Simulation summary

1. *Al(N(CH<sub>3</sub>)<sub>2</sub>)3I → *Al(N(CH<sub>3</sub>)<sub>2</sub>)2I + *N(CH<sub>3</sub>)<sub>2</sub> on Al<sub>3</sub>Ta(110) (Al-terminated): r2SCAN+rVV10//rev-vdW-DF2 (remark: the same calculation in rev-vdW-DF2 missed its lab check; the barrier may be too low, as DFT didn't follow the whole path) E<sub>a</sub> from the adsorbed reactant 0.28 eV
2. 4H-carborundum [P6<sub>3</sub>mc, #186], substitutional Fe on the Si site, 4H polytype, charge +1, spin 3/2, on the hexagonal site of Si, about C3v symmetry, nucleus: Si with 4 C at 1.87 to 1.91 Å, 3.09 Å from the atom with the most spin, mean of 6 alike: PBEsol on HSE06 geometries (remark: the ground state is unsure; not a gapped ground state in this method; the isotropic part lacks core polarization) ²⁹Si Fermi contact term -7.77 MHz, anisotropic HF interaction constant b for ²⁹Si (defined by A∥ = a + 2b) -1.01 MHz
3. amorphous oxide with a metal composition of In:Ga:Zn = 1:1:4, O atom (bonded to 1 In and 3 Zn; 3.63 Å from the defect) at an O vacancy holding one H (charge -1; as H on metal; the missing O was bonded to 1 Ga and 2 Zn; nearest metals Ga at 1.9 Å, Zn at 2.0 Å, Zn at 2.5 Å, Zn at 3.5 Å and Zn at 3.6 Å): r2SCAN meta-GGA (remark: such values missed their lab check; a learned potential made the glass; metals trap two of the electrons, and in HSE06 such forms are almost never as stable as charge +1; includes a lasting rearrangement of the glass) C_Q (e²qQ/h) of ¹⁷O -3.44 MHz, quadrupolar asymmetry 0.53
4. cyclo[CH(Si)CHCHCHCH] adsorbed on Co/Si-terminated CoSi(100): RPBE//rev-vdW-DF2 (remark: the same calculation in rev-vdW-DF2 missed its lab check) reaction energy to form it from the gases SiH<sub>4</sub>, CH<sub>4</sub> and H<sub>2</sub> 6.44 eV
5. gas-phase dissociative ionization e⁻ + ZrF4(SMe2) → ZrF4⁺ + Me2S + 2 e⁻: r2SCAN-D4//ωB97X-D3(BJ) (remark: not checked against measurements) thermochemical threshold E<sub>th</sub>(0 K) 14.19 eV
6. atomic Ir adsorbed on Ir(111) precovered with 16.5 Si per nm², 1.03 nm² cell: rev-vdW-DF2 (remark: the surface itself rearranges; the layer has a lower arrangement that the search missed; the layer is metastable) shortest Ir–Si bond length between adsorbate and surface 2.31 Å
7. a-HfO<sub>2</sub> with a surface OH coverage of 6.7 per nm², reaction O-H* + Ta(NMe2)5 → O-Ta(NMe2)4* + HNMe2 (Ta(NMe2)5 = pentakis(dimethylamido)tantalum), surface cell area 1.19 nm²: optB88-vdW//r2SCAN+rVV10 (remark: not checked against measurements; one patch of a glass that a learned potential made) ΔE, separated reactants → adsorbed products -1.63 eV, overall reaction energy, separated reactants to separated products -0.83 eV, ΔE<sub>rxn</sub> (separated reactants → separated products, surface annealed) -1.47 eV, E<sub>des</sub> of the gaseous product 0.81 eV
8. non-crystalline In-Zn oxide of metal composition In:Zn = 1:5, Zn atom (bonded to 3 O and 1 H; to 4 O without the defect; 1.76 Å from the defect) at an O vacancy holding one H (charge -1; as H on metal; the missing O was bonded to 4 Zn; nearest metals Zn at 1.8 Å, Zn at 1.9 Å, Zn at 2.4 Å, Zn at 2.6 Å and Zn at 3.2 Å): r2SCAN meta-GGA (remark: such values missed their lab check; a learned potential made the glass; it may ionize in a larger cell; metals trap two of the electrons, and in HSE06 such forms are almost never as stable as charge +1) C_Q(⁶⁷Zn) -14.1 MHz, quadrupolar asymmetry 0.64
9. decomposition of adsorbed CH<sub>2</sub>CH to adsorbed CH<sub>2</sub> and adsorbed CH on Ni/Si-terminated NiSi(111): harmonic transition-state theory on rev-vdW-DF2 (remark: this method missed its lab check on barriers; the barrier may be too low, as DFT didn't follow the whole path) decadic logarithm of the forward rate coefficient in s⁻¹ at 200 °C -6.3, decadic logarithm of the forward rate coefficient in s⁻¹ at 300 °C -2.9, decadic logarithm of the forward rate coefficient in s⁻¹ at 400 °C -0.5, base-10 logarithm of the per-site reverse rate constant in s⁻¹ at 300 °C and unit coverages -0.2
10. the gas-phase reaction Cu(P(CH3)3)Cp → Cu(P(CH3)3) + Cp: RPBE//PBE0-D3(BJ) (remark: not checked against measurements) reaction enthalpy Δ<sub>r</sub>H at T = 298 K 292.0 kJ mol⁻¹
11. fcc Rh(111) roughened by a half-monolayer strip of its own atoms between two straight steps, step-to-step spacing L ≈ 14.0 Å, 75 Å² periodic surface cell: LAK + Boltzmann transport (remark: the same calculation in r2SCAN missed its lab check) complement of the specularity parameter, 1 - p (0 for specular scattering) 0.842, thickness-normalized surface resistivity contribution, Δρ·t per surface, thick film, current-direction average 4.36 μΩ cm nm, Δρ<sub>∥</sub>·t per surface in the large-thickness limit (current parallel to the steps, along [10-1]) 3.88 μΩ cm nm, surface-scattering resistivity × thickness per surface of a thick film, for transport across the steps along [1-21] 4.83 μΩ cm nm
12. GaMg [I4<sub>1</sub>/a, #88], relaxed using the r2SCAN functional: r2SCAN + Boltzmann transport with a constant mean free path (remark: this method missed its lab check) apparent carrier density 1/(e·abs(⟨R<sub>H</sub>⟩)) at 295 K 3.12 ×10²² cm⁻³, Hall mobility per nanometre of carrier mean free path (T = 295 K) 1.21 cm²/Vs